Simulation summary

Q: What does r2SCAN meta-GGA give for trigonal SZn [P3m1, no. 156]?
A: The mean Zn on-site force constant is 112 N/m and the mean S on-site force constant is 157 N/m.

Q: What does r2SCAN+rVV10 give for hexagonal As₂Ba₂Mg₂O [P6₃/mmc, no. 194]?
A: The u_rms,∥c(O, 298 K) is 0.081 Å and the u_rms of O perpendicular to c at 298 K is 0.099 Å.

Q: What does HSE06 hybrid DFT give for tetragonal Ag₂CdSe₄Si [I4̄2m, no. 121]?
A: The high-frequency dielectric constant is 6.56, the refractive index is 2.56, the birefringence is 0.016, the reflectance R (hν < E_g) is 0.192 and the high-frequency polarizability α_∞ is 31.4 Å³ per formula unit.

Q: What does r2SCAN+U and PBEsol+U give for triclinic CuMn₂O₁₂P₃ [P1̄, no. 2]?
A: The high-frequency dielectric constant is 5.13, the ε_ion is 5.57, the refractive index is 2.27, the birefringence is 0.161, the reflectance R (hν < E_g) is 0.150 and the high-frequency polarizability α_∞ is 28.8 Å³ per formula unit.